Simulation summary

[LDA] Al3PtZr2 (Cmmm): calculated bandgap energy = 0.00 eV
[GGA-PBEsol] ZrPtGe (P21/m): θD from elastic constants = 244.0 K
[MACE-MPA-0 (machine-learned potential)] scheelite yttrium niobate, -0.75% uniaxial strain along [001]: energy relative to the unstrained structure = 0.370 meV/atom, uniaxial stress σ (positive in tension) = -1.220 GPa
[r²SCAN] AlTa2C (R3m), on the lattice of Ta2InC: DOS within ~0.2 eV of EF = 0.349 states/eV per atom, ⟨vF⟩ = 5.565 10⁵ m/s
[HSE] Zr2CrN (R-3m): mean atomic volume = 17.0 Å³/atom
[HSE] TiNi2Si2 (P4/mbm): DOS within ~0.2 eV of EF = 0.351 states/eV per atom, spin polarization near the Fermi level = -1.41 %, largest atomic spin magnetic moment = 0.228 μB
[GGA-PBEsol] InLiC (F-43m): lowest Γ-point phonon frequency excluding acoustic modes (imaginary reported as negative) = 382.1 cm⁻¹
[MACE-MPA-0 (machine-learned potential)] Mn3Ti2La (P4/mmm): bulk modulus = 70 GPa
[r²SCAN+D3(BJ)] GaIn3Se2S2 (Cm), at 3 GPa: maximum first-shell Se–neighbour separation r_max = 2.694 angstrom, ΔV/V = -9.998 %
[PBEsol+D3] LaFI2 (P63/mmc): calculated smallest valence-to-conduction band gap at the same k-point = 2.599 eV
[HSE] SrCaS2O8 (P-3m1): lowest Γ-point phonon frequency excluding acoustic modes (imaginary reported as negative) = -56.09 cm⁻¹
[r²SCAN] TiRb2Cl4Br2 (I4/mmm), +2.4% biaxial strain in the (001) plane: lowest Γ-point phonon frequency excluding acoustic modes (imaginary reported as negative) = 21.46 cm⁻¹
[GGA-PBEsol] Sn2Rh (I4/mcm), on the lattice of CoSn2: phonon-limited basal-plane resistivity at 300 K = 10.29 uOhm cm, phonon-limited electrical resistivity ρc at 300 K = 22.72 uOhm cm, electron-phonon coupling constant λ = 0.382, mean free path le of conduction electrons at 300 K = 12.42 nm
[r²SCAN] CoRu2Mo (P4/mmm): ρ(300 K) = 13.4 uOhm cm
[r²SCAN] CrV2Nb3 (Cmmm): lattice parameter a = 4.282 angstrom, unit cell dimension b = 13.70 angstrom, lattice parameter c = 3.145 angstrom, crystal density = 7.788 g/cm^3, avg. NN distance rNN = 2.658 angstrom, shortest Nb nearest-neighbour distance = 2.657 angstrom
[MS0] CsHBrI (Pm) (remark: doubtful: it relaxed to a cell whose proportions differ from the given one's by over 8%): calculated bandgap energy = 4.39 eV
[rev-vdW-DF2] anti-CdI2-type tantalum hemicarbide: DOS within ~0.4 eV of EF = 0.273 states/eV per atom
[PBEsol+SOC] Pt2Fe (Immm): net magnetization = 1.15 Bohr magnetons per atom
[GGA-PBEsol] Ca3N2 (P-3m1): mean atomic volume = 16.9 Å³/atom
[HISS] ordered SrMg0.5Zn0.5 (P4/mmm), +2.25% shear strain between [100] and [001]: DOS within ~0.2 eV of EF = 0.683 states/eV per atom, ⟨vF⟩ = 4.416 10⁵ m/s, energy relative to the unstrained structure = 1.193 meV/atom, τ = 0.498 GPa
[optB86b-vdW] 1T-vanadium disulfide, +3.38% shear strain between [11-20] and [0001]: net magnetization = 0.19 Bohr magnetons per atom
[TASK] Ag2HgGeS4 (I-42m): effective mass of electrons = 0.18 mₑ
[LAK] Tl3FBr2 (Immm): calculated smallest valence-to-conduction band gap at the same k-point = 2.452 eV
[GGA-PBEsol] CdZnBa (C2/m) (remark: without LO-TO splitting): highest Γ-point phonon frequency = 137 cm⁻¹